{"formula": "SrAu6Sn2", "sg": "No. 123", "xc": "DFT (r2SCAN)", "remark": "metallic, and in good metals electrons carry most of the heat", "B/G ratio": 5.30, "P-wave velocity VP [km/s]": 2.90, "transverse sound velocity [km/s]": 1.13, "average speed of sound [km/s]": 1.28, "TD [K]": 136, "κL,min [W/m·K]": 0.36}
{"formula": "CoRhSb2", "sg": "No. 164", "xc": "DFT (r2SCAN)", "remark": "metallic, and in good metals electrons carry most of the heat", "B/G ratio": 1.88, "P-wave velocity VP [km/s]": 4.79, "transverse sound velocity [km/s]": 2.67, "average speed of sound [km/s]": 2.97, "TD [K]": 339, "κL,min [W/m·K]": 0.82}
{"formula": "alpha-ThNi2P2", "xc": "DFT (r2SCAN)", "remark": "metallic, and in good metals electrons carry most of the heat", "B/G ratio": 2.55, "P-wave velocity VP [km/s]": 5.18, "transverse sound velocity [km/s]": 2.63, "average speed of sound [km/s]": 2.94, "TD [K]": 349, "κL,min [W/m·K]": 0.92}
{"formula": "CaMgPd5P2", "sg": "No. 123", "xc": "DFT (r2SCAN)", "remark": "metallic, and in good metals electrons carry most of the heat", "B/G ratio": 2.34, "P-wave velocity VP [km/s]": 5.27, "transverse sound velocity [km/s]": 2.75, "average speed of sound [km/s]": 3.08, "TD [K]": 365, "κL,min [W/m·K]": 0.95}
{"formula": "SmNiGa2", "sg": "No. 65", "xc": "DFT (r2SCAN)", "remark": "metallic, and in good metals electrons carry most of the heat", "B/G ratio": 1.78, "P-wave velocity VP [km/s]": 4.74, "transverse sound velocity [km/s]": 2.69, "average speed of sound [km/s]": 2.99, "TD [K]": 337, "κL,min [W/m·K]": 0.81}
{"formula": "niobium disulfide", "sg": "No. 160", "xc": "r²SCAN+rVV10", "remark": "metallic, and in good metals electrons carry most of the heat", "B/G ratio": 1.78, "P-wave velocity VP [km/s]": 4.41, "transverse sound velocity [km/s]": 2.50, "average speed of sound [km/s]": 2.78, "TD [K]": 307, "κL,min [W/m·K]": 0.72, "lab value": "NbS2 (phase not stated): Debye temperature = 265 K"}
{"formula": "LaAg2", "sg": "P6/mmm", "xc": "DFT (r2SCAN)", "remark": "metallic, and in good metals electrons carry most of the heat", "B/G ratio": 3.68, "P-wave velocity VP [km/s]": 3.19, "transverse sound velocity [km/s]": 1.42, "average speed of sound [km/s]": 1.61, "TD [K]": 164, "κL,min [W/m·K]": 0.40}
{"formula": "CuSnSbO6", "sg": "P42nm", "xc": "DFT (r2SCAN)", "B/G ratio": 2.01, "P-wave velocity VP [km/s]": 7.07, "transverse sound velocity [km/s]": 3.87, "average speed of sound [km/s]": 4.31, "TD [K]": 574, "κL,min [W/m·K]": 1.6}
{"formula": "PtGe4", "sg": "No. 68", "xc": "DFT (r2SCAN)", "remark": "metallic, and in good metals electrons carry most of the heat", "B/G ratio": 1.67, "P-wave velocity VP [km/s]": 4.37, "transverse sound velocity [km/s]": 2.52, "average speed of sound [km/s]": 2.80, "TD [K]": 320, "κL,min [W/m·K]": 0.77}
{"formula": "Pr2Ni2Cd", "sg": "P4/mbm", "xc": "DFT (r2SCAN)", "remark": "metallic, and in good metals electrons carry most of the heat", "B/G ratio": 2.60, "P-wave velocity VP [km/s]": 3.69, "transverse sound velocity [km/s]": 1.86, "average speed of sound [km/s]": 2.09, "TD [K]": 223, "κL,min [W/m·K]": 0.53}
{"formula": "Ba2Pd6GeB", "sg": "No. 166", "xc": "DFT (r2SCAN)", "remark": "metallic, and in good metals electrons carry most of the heat", "B/G ratio": 4.30, "P-wave velocity VP [km/s]": 3.88, "transverse sound velocity [km/s]": 1.64, "average speed of sound [km/s]": 1.85, "TD [K]": 205, "κL,min [W/m·K]": 0.55}
{"formula": "La5Sb4S", "sg": "No. 71", "xc": "r²SCAN+rVV10", "remark": "metallic, and in good metals electrons carry most of the heat", "B/G ratio": 1.74, "P-wave velocity VP [km/s]": 4.20, "transverse sound velocity [km/s]": 2.40, "average speed of sound [km/s]": 2.66, "TD [K]": 247, "κL,min [W/m·K]": 0.49}
{"formula": "ScHf5Zn6", "sg": "Immm", "xc": "DFT (r2SCAN)", "remark": "metallic, and in good metals electrons carry most of the heat", "B/G ratio": 2.29, "P-wave velocity VP [km/s]": 4.23, "transverse sound velocity [km/s]": 2.22, "average speed of sound [km/s]": 2.49, "TD [K]": 284, "κL,min [W/m·K]": 0.71}
{"formula": "palladium(II) nitrate", "sg": "No. 14", "xc": "r²SCAN+rVV10", "B/G ratio": 2.24, "P-wave velocity VP [km/s]": 3.82, "transverse sound velocity [km/s]": 2.02, "average speed of sound [km/s]": 2.26, "TD [K]": 296, "κL,min [W/m·K]": 0.85}
{"formula": "LaAu3Al7", "sg": "R-3c", "xc": "DFT (r2SCAN)", "remark": "metallic, and in good metals electrons carry most of the heat", "B/G ratio": 1.53, "P-wave velocity VP [km/s]": 5.18, "transverse sound velocity [km/s]": 3.06, "average speed of sound [km/s]": 3.39, "TD [K]": 382, "κL,min [W/m·K]": 0.90}
{"formula": "InGaSe3", "sg": "Cmc21", "xc": "r²SCAN+rVV10", "B/G ratio": 2.42, "P-wave velocity VP [km/s]": 3.16, "transverse sound velocity [km/s]": 1.63, "average speed of sound [km/s]": 1.83, "TD [K]": 185, "κL,min [W/m·K]": 0.41}
{"formula": "Hf4C2BiTe", "sg": "No. 187", "xc": "DFT (r2SCAN)", "remark": "metallic, and in good metals electrons carry most of the heat", "B/G ratio": 1.89, "P-wave velocity VP [km/s]": 4.43, "transverse sound velocity [km/s]": 2.47, "average speed of sound [km/s]": 2.75, "TD [K]": 313, "κL,min [W/m·K]": 0.76}
{"formula": "Cu5Sb", "sg": "No. 65", "xc": "DFT (r2SCAN)", "remark": "metallic, and in good metals electrons carry most of the heat", "B/G ratio": 3.13, "P-wave velocity VP [km/s]": 4.52, "transverse sound velocity [km/s]": 2.14, "average speed of sound [km/s]": 2.41, "TD [K]": 302, "κL,min [W/m·K]": 0.87}
{"formula": "Sc6NiGe2", "sg": "No. 189", "xc": "DFT (r2SCAN)", "remark": "metallic, and in good metals electrons carry most of the heat", "B/G ratio": 2.32, "P-wave velocity VP [km/s]": 5.53, "transverse sound velocity [km/s]": 2.89, "average speed of sound [km/s]": 3.24, "TD [K]": 355, "κL,min [W/m·K]": 0.85}
{"formula": "Ca2Fe2N3", "sg": "No. 12", "xc": "DFT (r2SCAN)", "B/G ratio": 2.05, "P-wave velocity VP [km/s]": 6.70, "transverse sound velocity [km/s]": 3.64, "average speed of sound [km/s]": 4.07, "TD [K]": 512, "κL,min [W/m·K]": 1.4}
{"formula": "Bi3ZrNbO9", "sg": "No. 4", "xc": "DFT (r2SCAN)", "B/G ratio": 1.31, "P-wave velocity VP [km/s]": 4.18, "transverse sound velocity [km/s]": 2.57, "average speed of sound [km/s]": 2.84, "TD [K]": 348, "κL,min [W/m·K]": 0.88}
{"formula": "La2MgNi16", "sg": "No. 160", "xc": "DFT (r2SCAN)", "remark": "metallic, and in good metals electrons carry most of the heat", "B/G ratio": 2.17, "P-wave velocity VP [km/s]": 5.38, "transverse sound velocity [km/s]": 2.87, "average speed of sound [km/s]": 3.21, "TD [K]": 407, "κL,min [W/m·K]": 1.1}
{"formula": "Ti2NbV2B6", "sg": "Cmmm", "xc": "DFT (r2SCAN)", "remark": "metallic, and in good metals electrons carry most of the heat", "B/G ratio": 1.15, "P-wave velocity VP [km/s]": 10.1, "transverse sound velocity [km/s]": 6.38, "average speed of sound [km/s]": 7.02, "TD [K]": 983, "κL,min [W/m·K]": 2.8}
{"formula": "ScCoGa", "sg": "No. 189", "xc": "DFT (r2SCAN)", "remark": "metallic, and in good metals electrons carry most of the heat", "B/G ratio": 2.29, "P-wave velocity VP [km/s]": 5.23, "transverse sound velocity [km/s]": 2.75, "average speed of sound [km/s]": 3.07, "TD [K]": 368, "κL,min [W/m·K]": 0.96}
{"formula": "α-copper pyroarsenate", "xc": "DFT (r2SCAN)", "B/G ratio": 2.04, "P-wave velocity VP [km/s]": 5.22, "transverse sound velocity [km/s]": 2.84, "average speed of sound [km/s]": 3.17, "TD [K]": 405, "κL,min [W/m·K]": 1.1}
{"formula": "SrIrIn5", "sg": "P4/mmm", "xc": "DFT (r2SCAN)", "remark": "metallic, and in good metals electrons carry most of the heat", "B/G ratio": 1.67, "P-wave velocity VP [km/s]": 3.69, "transverse sound velocity [km/s]": 2.13, "average speed of sound [km/s]": 2.36, "TD [K]": 242, "κL,min [W/m·K]": 0.52}
{"formula": "AgIrS2", "sg": "No. 11", "xc": "DFT (r2SCAN)", "B/G ratio": 3.73, "P-wave velocity VP [km/s]": 4.37, "transverse sound velocity [km/s]": 1.94, "average speed of sound [km/s]": 2.19, "TD [K]": 242, "κL,min [W/m·K]": 0.63}
{"formula": "Li5Ca9(BO3)7F2", "sg": "P1", "xc": "DFT (r2SCAN)", "B/G ratio": 2.54, "P-wave velocity VP [km/s]": 7.01, "transverse sound velocity [km/s]": 3.56, "average speed of sound [km/s]": 3.99, "TD [K]": 526, "κL,min [W/m·K]": 1.5}
{"formula": "La2Pt6Ga", "sg": "C2/m", "xc": "DFT (r2SCAN)", "remark": "metallic, and in good metals electrons carry most of the heat", "B/G ratio": 3.18, "P-wave velocity VP [km/s]": 3.87, "transverse sound velocity [km/s]": 1.82, "average speed of sound [km/s]": 2.05, "TD [K]": 228, "κL,min [W/m·K]": 0.58}
{"formula": "Ag3MoO3F3", "sg": "No. 146", "xc": "DFT (r2SCAN)", "B/G ratio": 5.65, "P-wave velocity VP [km/s]": 3.49, "transverse sound velocity [km/s]": 1.32, "average speed of sound [km/s]": 1.50, "TD [K]": 185, "κL,min [W/m·K]": 0.59}
{"formula": "SrRhAl2", "sg": "No. 63", "xc": "DFT (r2SCAN)", "remark": "metallic, and in good metals electrons carry most of the heat", "B/G ratio": 1.63, "P-wave velocity VP [km/s]": 4.86, "transverse sound velocity [km/s]": 2.82, "average speed of sound [km/s]": 3.13, "TD [K]": 332, "κL,min [W/m·K]": 0.74}
{"formula": "Y2Ru5B4", "sg": "No. 69", "xc": "DFT (r2SCAN)", "remark": "metallic, and in good metals electrons carry most of the heat", "B/G ratio": 2.61, "P-wave velocity VP [km/s]": 6.08, "transverse sound velocity [km/s]": 3.06, "average speed of sound [km/s]": 3.43, "TD [K]": 428, "κL,min [W/m·K]": 1.2}